DFT results

Formula & Case & Functional & Remark & Result \\
\hline
the reaction Zn(C2H5)2* + MoOF4* → Zn(C2H5)2F* + MoOF3* on Mo(110) & - & harmonic transition-state theory on r2SCAN+rVV10//rev-vdW-DF2 & the same calculation in rev-vdW-DF2 missed its lab check on barriers; the barrier may be too low, as DFT didn't follow the whole path & log10 of the forward rate constant in site⁻¹ s⁻¹ at 200 °C and unit coverages 10.2; log10 of the forward rate constant in site⁻¹ s⁻¹ at 300 °C and unit coverages 10.7; log10 of the forward rate constant in site⁻¹ s⁻¹ at 400 °C and unit coverages 11.0 \\
reaction SiN(C(CH3)(NCH(CH3)2))(CH(CH3)2)* → iPr-amd* + Si* on Si-terminated NiSi2(111) & iPr-amd: N,N'-diisopropylacetamidinate & harmonic transition-state theory on RPBE//rev-vdW-DF2 & - & log10 of the forward rate constant in s⁻¹ at 200 °C 2.7; log10 of the forward rate constant in s⁻¹ at 300 °C 4.7; log10 of the forward rate constant in s⁻¹ at 400 °C 6.0; 300 °C reverse rate constant per site at unit coverages, log10(k/s⁻¹) 2.1 \\
reaction Ir(MeCp)(cod)* → Ir(cod)* + (MeCp)* on Ir(111) & cod: 1,5-cyclooctadiene & harmonic transition-state theory on RPBE//rev-vdW-DF2 & the saddle is mainly another motion than the bond's breaking; the reactant is unbound in this method, so this means little & log10 of the forward rate constant in s⁻¹ at 200 °C 0.6; log10 of the forward rate constant in s⁻¹ at 300 °C 2.8; log10 of the forward rate constant in s⁻¹ at 400 °C 4.4 \\
elementary step Ta(CH$_{3}$)$_{2}$Cl* + * → Ta(CH$_{3}$)Cl* + CH$_{3}$* on Al-terminated Al$_{3}$Ta(110) & - & harmonic transition-state theory on optB88-vdW//rev-vdW-DF2 & the same calculation in rev-vdW-DF2 missed its lab check on barriers; the saddle is mainly another motion than the bond's breaking & log10 of the forward rate constant in s⁻¹ at 200 °C 8.1; log10 of the forward rate constant in s⁻¹ at 300 °C 9.1; log10 of the forward rate constant in s⁻¹ at 400 °C 9.8; 300 °C reverse rate constant per site at unit coverages, log10(k/s⁻¹) 7.4 \\
C$_{6}$H$_{6}$* → cyclo[CCHCHCHCHCH]* + H* on the Ni(111) surface & - & harmonic transition-state theory on RPBE//rev-vdW-DF2 & - & log10 of the forward rate constant in s⁻¹ at 200 °C 0.8; log10 of the forward rate constant in s⁻¹ at 300 °C 3.1; log10 of the forward rate constant in s⁻¹ at 400 °C 4.8; 300 °C reverse rate constant per site at unit coverages, log10(k/s⁻¹) 9.1; log10 of the probability of reaction per surface impingement from the gas at 300 °C -13.8 \\
H loss from SiH$_{3}$OC(CH$_{3}$)(CHC(CH$_{3}$)(O))* to form SiH$_{2}$OC(CH$_{3}$)(CHC(CH$_{3}$)(O))* + H* on IrSi(011) (Si-terminated, axis convention b < a < c) & - & harmonic transition-state theory on RPBE//rev-vdW-DF2 & a lower, chelated state may have been missed; the saddle has no imaginary mode on a rigid slab; it probably has a faster way to split; the saddle is mainly another motion than the bond's breaking & log10 of the forward rate constant in s⁻¹ at 200 °C 12.0; log10 of the forward rate constant in s⁻¹ at 300 °C 12.0; log10 of the forward rate constant in s⁻¹ at 400 °C 12.0 \\
dechlorination step TiCpCl3* + Al(CH$_{3}$)$_{2}$* → TiCpCl2* + Al(CH$_{3}$)$_{2}$Cl* on the Al termination of Al$_{3}$Ti(110) & - & harmonic transition-state theory on rev-vdW-DF2 & this method missed its lab check on barriers; a lower minimum lies just before the saddle; further bonds break past the saddle & log10 of the forward rate constant in site⁻¹ s⁻¹ at 200 °C and unit coverages 12.0; log10 of the forward rate constant in site⁻¹ s⁻¹ at 300 °C and unit coverages 11.8; log10 of the forward rate constant in site⁻¹ s⁻¹ at 400 °C and unit coverages 11.7 \\
reaction CH3NCH* → CH3N* + CH* on Mo/Si-terminated tetragonal MoSi2(110) & - & harmonic transition-state theory on optB88-vdW//rev-vdW-DF2 & the same calculation in rev-vdW-DF2 missed its lab check on barriers & log10 of the forward rate constant in s⁻¹ at 200 °C 1.3; log10 of the forward rate constant in s⁻¹ at 300 °C 3.4; log10 of the forward rate constant in s⁻¹ at 400 °C 5.0; 300 °C reverse rate constant per site at unit coverages, log10(k/s⁻¹) -6.8 \\
the reaction RuO(OH)* + H* → RuO* + H2O* on Ru(10-11) & - & harmonic transition-state theory on rev-vdW-DF2 & this method missed its lab check on barriers; the saddle is only one stage's, and another may be higher; DFT didn't follow the whole path & log10 of the forward rate constant in site⁻¹ s⁻¹ at 200 °C and unit coverages 1.6; log10 of the forward rate constant in site⁻¹ s⁻¹ at 300 °C and unit coverages 3.7; log10 of the forward rate constant in site⁻¹ s⁻¹ at 400 °C and unit coverages 5.3; 300 °C reverse rate constant per site at unit coverages, log10(k/s⁻¹) 11.5 \\
the reaction Rh(C2H4)(Cp)* → Rh(Cp)* + C2H4* on Rh(211) & - & harmonic transition-state theory on RPBE//rev-vdW-DF2 & - & log10 of the forward rate constant in s⁻¹ at 200 °C 10.6; log10 of the forward rate constant in s⁻¹ at 300 °C 11.1; log10 of the forward rate constant in s⁻¹ at 400 °C 11.4; 300 °C reverse rate constant per site at unit coverages, log10(k/s⁻¹) 2.4 \\
elementary step RuH(PF$_{3}$)$_{4}$* + * → RuH(PF$_{3}$)$_{3}$* + PF$_{3}$* on Al-terminated RuAl(100) & - & harmonic transition-state theory on r2SCAN+rVV10//rev-vdW-DF2 & the same calculation in rev-vdW-DF2 missed its lab check on barriers & log10 of the forward rate constant in s⁻¹ at 200 °C 0.6; log10 of the forward rate constant in s⁻¹ at 300 °C 2.7; log10 of the forward rate constant in s⁻¹ at 400 °C 4.3 \\
SiF$_{4}$* dissociation to SiF$_{3}$* + F* over the Ru/Si-terminated CsCl-type RuSi(110) slab & - & harmonic transition-state theory on rev-vdW-DF2 & this method missed its lab check on barriers; DFT didn't follow the whole path & log10 of the forward rate constant in s⁻¹ at 200 °C 2.7; log10 of the forward rate constant in s⁻¹ at 300 °C 4.3; log10 of the forward rate constant in s⁻¹ at 400 °C 5.4; 300 °C reverse rate constant per site at unit coverages, log10(k/s⁻¹) 2.0; log10 of the probability of reaction per surface impingement from the gas at 300 °C -9.0 \\
the reaction Al(iPr-amd)I* → AlI* + iPr-amd* on Al/Co-terminated CoAl(110) & iPr-amd: N,N'-diisopropylacetamidinate & harmonic transition-state theory on optB88-vdW//rev-vdW-DF2 & the same calculation in rev-vdW-DF2 missed its lab check on barriers; a bond is so stretched that an adsorbate may be little more than its pieces; the program warned about an electronic state; the barrier may be far too high, as the path may not begin at the reactant's lowest pose & log10 of the forward rate constant in s⁻¹ at 200 °C -5.2; log10 of the forward rate constant in s⁻¹ at 300 °C -2.5; log10 of the forward rate constant in s⁻¹ at 400 °C -0.5 \\
reaction Al(Cp)* → Al* + (Cp)* on Al/Rh-terminated RhAl(110) & - & harmonic transition-state theory on rev-vdW-DF2 & this method missed its lab check on barriers; DFT didn't follow the whole path & log10 of the forward rate constant in s⁻¹ at 200 °C 2.5; log10 of the forward rate constant in s⁻¹ at 300 °C 4.1; log10 of the forward rate constant in s⁻¹ at 400 °C 5.3; 300 °C reverse rate constant per site at unit coverages, log10(k/s⁻¹) 10.1; log10 of the probability of reaction per surface impingement from the gas at 300 °C 0.0 \\
decomposition of CH$_{3}$C* into CH$_{2}$C* and H* over Si/Ti-terminated TiSi$_{2}$(131) in the C54 phase (lattice constants ordered a < b < c) & - & harmonic transition-state theory on optB88-vdW//rev-vdW-DF2 & the same calculation in rev-vdW-DF2 missed its lab check on barriers & log10 of the forward rate constant in s⁻¹ at 200 °C 7.4; log10 of the forward rate constant in s⁻¹ at 300 °C 8.3; log10 of the forward rate constant in s⁻¹ at 400 °C 9.0; 300 °C reverse rate constant per site at unit coverages, log10(k/s⁻¹) 9.1 \\
the reaction SiH3CH2CHCH2* → CH2CHCH2* + SiH3* on Si-terminated CoSi2(111) & - & harmonic transition-state theory on r2SCAN+rVV10//rev-vdW-DF2 & the same calculation in rev-vdW-DF2 missed its lab check on barriers & log10 of the forward rate constant in s⁻¹ at 200 °C -1.1; log10 of the forward rate constant in s⁻¹ at 300 °C 1.3; log10 of the forward rate constant in s⁻¹ at 400 °C 2.9; 300 °C reverse rate constant per site at unit coverages, log10(k/s⁻¹) -6.7; log10 of the probability of reaction per surface impingement from the gas at 300 °C -8.4 \\
the reaction Co(acac)3* → Co(CH3C(O)CHC(CH2)O)(acac)2* + H* on Co/Si-terminated CoSi(100) & acac: acetylacetonate & harmonic transition-state theory on optB88-vdW//rev-vdW-DF2 & the same calculation in rev-vdW-DF2 missed its lab check on barriers & log10 of the forward rate constant in s⁻¹ at 200 °C 4.4; log10 of the forward rate constant in s⁻¹ at 300 °C 5.7; log10 of the forward rate constant in s⁻¹ at 400 °C 6.6; 300 °C reverse rate constant per site at unit coverages, log10(k/s⁻¹) -4.0; log10 of the probability of reaction per surface impingement from the gas at 300 °C 0.0 \\
the reaction NbBr4* → NbBr3* + Br* on Si-terminated NbSi2(10-12) & - & harmonic transition-state theory on rev-vdW-DF2 & this method missed its lab check on barriers & log10 of the forward rate constant in s⁻¹ at 200 °C 11.1; log10 of the forward rate constant in s⁻¹ at 300 °C 11.3; log10 of the forward rate constant in s⁻¹ at 400 °C 11.5 \\
the reaction Ti(C2H4)I3* → TiI3* + C2H4* on Al-terminated γ-TiAl(110) & - & harmonic transition-state theory on RPBE//rev-vdW-DF2 & may include the slab's own magnetism & log10 of the forward rate constant in s⁻¹ at 200 °C 8.8; log10 of the forward rate constant in s⁻¹ at 300 °C 9.7; log10 of the forward rate constant in s⁻¹ at 400 °C 10.3; 300 °C reverse rate constant per site at unit coverages, log10(k/s⁻¹) 13.1 \\
CH$_{3}$C(O)$_{2}$N* → CH$_{3}$C(O)N* + O* on Cu(111) & - & harmonic transition-state theory on RPBE//rev-vdW-DF2 & - & log10 of the forward rate constant in s⁻¹ at 200 °C 12.1; log10 of the forward rate constant in s⁻¹ at 300 °C 12.3; log10 of the forward rate constant in s⁻¹ at 400 °C 12.4; 300 °C reverse rate constant per site at unit coverages, log10(k/s⁻¹) -1.9 \\
reaction TaH(Cp)* → Ta(Cp)* + H* on Si-terminated TaSi2(10-12) & - & harmonic transition-state theory on RPBE//rev-vdW-DF2 & - & log10 of the forward rate constant in s⁻¹ at 200 °C 8.2; log10 of the forward rate constant in s⁻¹ at 300 °C 9.2; log10 of the forward rate constant in s⁻¹ at 400 °C 9.9; 300 °C reverse rate constant per site at unit coverages, log10(k/s⁻¹) 9.1 \\
CCN(ads) → C2(ads) + N(ads) on IrAl(110) with mixed Al/Ir termination & - & harmonic transition-state theory on optB88-vdW//rev-vdW-DF2 & the same calculation in rev-vdW-DF2 missed its lab check on barriers & log10 of the forward rate constant in s⁻¹ at 200 °C -9.7; log10 of the forward rate constant in s⁻¹ at 300 °C -5.9; log10 of the forward rate constant in s⁻¹ at 400 °C -3.3; 300 °C reverse rate constant per site at unit coverages, log10(k/s⁻¹) -6.2 \\
formation of Mo(NH$_{2}$)Cl$_{4}$* and Cl* from Mo(NH$_{2}$)Cl$_{5}$* on the Mo/N-terminated β-Mo$_{2}$N(001) slab & - & harmonic transition-state theory on r2SCAN+rVV10//rev-vdW-DF2 & the same calculation in rev-vdW-DF2 missed its lab check on barriers; may include the slab's own magnetism & log10 of the forward rate constant in s⁻¹ at 200 °C 10.7; log10 of the forward rate constant in s⁻¹ at 300 °C 11.2; log10 of the forward rate constant in s⁻¹ at 400 °C 11.5; 300 °C reverse rate constant per site at unit coverages, log10(k/s⁻¹) -15.5 \\
reaction Ti(N(CH3)2)2(NH2)Cl2* → Ti(N(CH3)2)2(NH2)Cl* + Cl* on N/Ti-terminated TiN(100) & - & harmonic transition-state theory on optB88-vdW//rev-vdW-DF2 & the same calculation in rev-vdW-DF2 missed its lab check on barriers & log10 of the forward rate constant in s⁻¹ at 200 °C 6.7; log10 of the forward rate constant in s⁻¹ at 300 °C 7.8; log10 of the forward rate constant in s⁻¹ at 400 °C 8.5; 300 °C reverse rate constant per site at unit coverages, log10(k/s⁻¹) 6.4 \\
cleavage of hydrogen from surface-bound CH$_{3}$C(CH$_{3}$)NCCH$_{3}$, with CH$_{3}$C(CH$_{2}$)NCCH$_{3}$ and H both staying adsorbed, on θ-CuAl$_{2}$(001) terminated by aluminum & - & harmonic transition-state theory on rev-vdW-DF2 & this method missed its lab check on barriers & log10 of the forward rate constant in s⁻¹ at 200 °C 3.5; log10 of the forward rate constant in s⁻¹ at 300 °C 5.1; log10 of the forward rate constant in s⁻¹ at 400 °C 6.2; 300 °C reverse rate constant per site at unit coverages, log10(k/s⁻¹) 5.6 \\
the reaction Hf(NH2)(HI)I2* → Hf(NH2)I2* + HI* on Hf/N-terminated HfN(100) & - & harmonic transition-state theory on optB88-vdW//rev-vdW-DF2 & the same calculation in rev-vdW-DF2 missed its lab check on barriers; the program warned about an electronic state; freeing the products takes more than this barrier; a reactant or product has no intact minimum & log10 of the forward rate constant in s⁻¹ at 200 °C 10.7; log10 of the forward rate constant in s⁻¹ at 300 °C 11.0; log10 of the forward rate constant in s⁻¹ at 400 °C 11.2 \\